DFT results

Q: What does PBE give for the neutral v_N defect in wurtzite gallium nitride (36-atom simulation cell) (remark: doubtful: the moment doesn't fit the electron count, so bands are partly filled on this k-mesh)?
A: The calculated maximum gap around the Fermi energy is 2.245 eV and the calculated energy gap between occupied and unoccupied states is 0.000 eV.
Experiment gives undoped GaN (wurtzite, P63mc) a band gap of 3.4 eV (at Γ).

Q: What does PBE give for LiY3S3Te2 (P-62m, no. 189) (remark: doubtful)?
A: The average electron effective mass is 1.19 mₑ.

Task: estimate the AM05 result for PbSnSSe (R3m, no. 160).
Answer: calculated maximum gap around the Fermi energy 0.246 eV and calculated energy gap between occupied and unoccupied states 0.246 eV

Q: What does PBE give for zinc metastannate (C2/m, no. 12)?
A: The lattice parameter along the a axis is 13.04 Å, the unit-cell parameter b is 3.276 Å, the unit-cell edge length c is 6.174 Å, the mass density is 6.026 g/cm³, the average nearest-neighbor distance ⟨dNN⟩ is 1.988 Å and the conventional unit-cell parameter β is 104.2 deg.

Q: What does revPBE give for Y3AlO6(010) surface (Cm, no. 8) (t_film = 3.5 Å)?
A: The calculated band gap is 3.3 eV.

Q: What does rev-vdW-DF2 give for the neutral Se_Te defect in Pd2TeSe3 (Pc, no. 7) (vs. pure elements, 24 atoms/cell)?
A: The formation enthalpy is 0.0 eV.

Q: What does rVV10 give for a two-dimensional (2D) nanosheet of SnPb3O4 (I4mm, no. 107) (1-layer) (remark: doubtful)?
A: The valence band maximum below the vacuum level is 4.5 eV.

Task: estimate the PBE result for the (001) surface of TaNO (C2/m) (6.4 Å film) (remark: doubtful: it includes the strain energy of another functional's geometry).
Answer: specific surface energy 1.1 J/m²

Task: estimate the PBEsol result for the Hg_Al defect (site 1 of 4) in GaAl2Sb3 (P3m1, no. 156) (with 25% mercury).
Answer: calculated energy gap between occupied and unoccupied states 0.000 eV

Q: What does PBE give for Fe2InSb(100) surface (P2_1, no. 4) (t_film = 5.0 Å)?
A: The magnetic moment per atom is 1.1 μB/atom.

Task: estimate the rigid-ion Morse (force field) result for TiSi2O6 (C2).
Answer: atomic volume 14 A^3/atom

Task: estimate the optB88-vdW result for cubic silver oxide (Pn-3m, no. 224).
Answer: ΔHf -0.2 eV/atom
As measured, it has a formation enthalpy of -7.2 kcal/mol (cubic, 298 K).

Task: estimate the PBE result for ReWMoO9 (P2/m, no. 10).
Answer: mass density 5.550 g/cm³, average nearest-neighbor distance ⟨dNN⟩ 1.900 Å, lattice parameter along the a axis 7.420 Å, unit-cell parameter b 3.814 Å, unit-cell edge length c 7.430 Å and conventional unit-cell parameter β 119.8 deg

Task: estimate the PBEsol result for the (100) surface of SrPd2P2 (I4/mmm) (4.2 Å film).
Answer: work function Φ 3.6 eV

Task: estimate the PBE result for silicon pyrophosphate (P2_1/c, no. 14) (remark: doubtful: it includes the strain energy of another functional's geometry).
Answer: ΔHf -2.1 eV/atom

Q: What does HSE06@PBE give for GeSiO4 (C2, no. 5)?
A: The calculated band gap is 6.1 eV.